DFT results

According to PBEsol ΔSCF on r²SCAN+rVV10 geometries, a surface Ti atom (bonded to H and 8 Si, and to Si of the adsorbate; level with the adsorbate-free surface's top heavy atom) beside reacted SiH2I2 (split into SiH2 (on Si and Ti) and 2 × I (on Ti)) on pristine (001) facet of C54-type TiSi2 (0.64 nm⁻² coverage) (remark: its lab check passed, but had no case like this; the thin slab distorts; the surface is metastable, as it has a lower form; other products may be lower) has an E_B(Ti 2p3/2) − E_B(substrate Ti 2p3/2) of 0.46 eV. According to r²SCAN ΔSCF on r²SCAN+rVV10 geometries, a surface Ti atom (bonded to 3 O, and to O of the adsorbate; 0.6 Å above the adsorbate-free surface's top heavy atom) beside adsorbed atomic O on TiN(111) covered by 2/3 ML O + 1/3 ML OH, both on the N sites that continue the bulk lattice (1.08 nm⁻² coverage) (remark: its lab check passed, but had no case like this; an idealized termination; a bond of the surface opens) has an E_B(Ti 2p3/2) − E_B(substrate Ti 2p3/2) of 1.38 eV, an initial-state contribution to the Ti 2p3/2 core-level shift relative to the substrate peak of 1.04 eV and a final-state term of ΔE_B(Ti 2p3/2) relative to the substrate peak of 0.34 eV.